Task: estimate the rev-vdW-DF2 result for the reaction Al(CH3CH(CH2)CH3)3* → Al(CH3CH(CH2)CH3)2* + CH3CH(CH2)CH3* on Al/Ni-terminated NiAl(110) precovered with 2.4 Me-amd per nm² (1.64 nm² cell, Me-amd: N,N'-dimethylacetamidinate) (remark: this method missed its lab check on clean surfaces' barriers; it may split as it lands; the layer rearranges into a higher form than its reference, and a lower one may exist).
Answer: activation energy (E_a) relative to the adsorbed reactant state 0.76 eV

Task: estimate the rev-vdW-DF2 result for the surface step Ir(acac)3* → Ir(CH₃C(O)CC(CH₃)O)(acac)2* + H* on a slab of Ir(211) carrying 5.5 preadsorbed CO per nm² (1.82 nm² cell, acac: acetylacetonate) (remark: this method missed its lab check on clean surfaces' barriers).
Answer: activation energy (E_a) relative to the adsorbed reactant state 0.50 eV and transition-state energy relative to that on the clean surface, both referenced to the gas phase 1.01 eV

Task: estimate the optB88-vdW//rev-vdW-DF2 result for the reaction N2H4* → 2 NH2* on Ru(0001) precovered with 1.3 dmpd per nm² (1.59 nm² cell, dmpd: 2,4-dimethylpentadienyl) (remark: the same calculation in rev-vdW-DF2 missed its lab check on clean surfaces' barriers).
Answer: activation energy (E_a) relative to the adsorbed reactant state 0.23 eV and reverse activation energy relative to the separately adsorbed products 1.95 eV

Task: estimate the r²SCAN+rVV10//rev-vdW-DF2 result for H₂* → 2 H* on (CH₃)₃CN-precovered Mo(321) (3.0 (CH₃)₃CN/nm²) (1.67 nm² cell) (remark: the same calculation in rev-vdW-DF2 missed its lab check on clean surfaces' barriers; the layer rearranges into a higher form than its reference, and a lower one may exist; an adsorbed state may be short-lived; it may split as it lands; the layer has a lower arrangement that the search missed; the search may have missed a lower arrangement of the layer; the top lies below the separated reactants or products).
Answer: activation energy (E_a) relative to the adsorbed reactant state -0.01 eV

Q: What does r²SCAN+rVV10//rev-vdW-DF2 give for the bond scission step c-[C(CHCO)CHCHCHCH]* → c-[C(CH)CHCHCHCH]* + CO* on Rh(100) (remark: the same calculation in rev-vdW-DF2 missed its lab check)?
A: The activation energy (E_a) relative to the adsorbed reactant state is 0.59 eV.

Task: estimate the optB88-vdW//rev-vdW-DF2 result for the dissociation of adsorbed SiClF into adsorbed SiCl and F on the Co/Si-terminated CoSi₂(110) surface (remark: the same calculation in rev-vdW-DF2 missed its lab check).
Answer: activation energy (E_a) relative to the adsorbed reactant state 0.70 eV

Q: What does rev-vdW-DF2 give for COH* → CO* + H* on Si-terminated HfSi(210) (b < c < a) (remark: this method missed its lab check)?
A: The activation energy (E_a) relative to the adsorbed reactant state is 0.59 eV.

Task: estimate the rev-vdW-DF2 result for the reaction HfCp(NH)Cl* → HfCpNCl* + H* on Hf/N-terminated HfN(100) (remark: this method missed its lab check; the barrier may be too low, as DFT didn't follow the whole path).
Answer: activation energy (E_a) relative to the adsorbed reactant state 1.53 eV

Task: estimate the rev-vdW-DF2 result for SiH₃N(CH₃)₂* dissociation to SiH₂N(CH₃)₂* + H* on the (112) face of Si-terminated tetragonal MoSi₂ carrying 1.8 C₆H₆ per nm² (1.65 nm² cell) (remark: this method missed its lab check on clean surfaces' barriers; an adsorbed state may be short-lived; the barrier may be too high, as the path starts above the reactants' lowest state).
Answer: activation energy (E_a) relative to the adsorbed reactant state 0.68 eV

Q: What does RPBE//rev-vdW-DF2 give for the reaction SiHC(CH3)(NCH3)2* → Me-amd* + SiH* on Ni(111) (Me-amd: N,N'-dimethylacetamidinate)?
A: The activation energy (E_a) relative to the adsorbed reactant state is 0.02 eV.

Task: estimate the RPBE//rev-vdW-DF2 result for the dissociation of adsorbed CHCCHCC into adsorbed CHCCCC and H on the Al/Ru-terminated RuAl(110) surface.
Answer: activation energy (E_a) relative to the adsorbed reactant state 1.52 eV

Task: estimate the rev-vdW-DF2 result for the reaction Al(CH3CH(CH2)CH3)3* → Al(CH3CH(CH2)CH3)2* + CH3CH(CH2)CH3* on Al-terminated θ-CuAl2(001) precovered with 1.6 Me-amd per nm² (1.83 nm² cell, Me-amd: N,N'-dimethylacetamidinate) (remark: this method missed its lab check on clean surfaces' barriers).
Answer: activation energy (E_a) relative to the adsorbed reactant state 0.23 eV and apparent activation energy relative to the gas-phase reactant -1.24 eV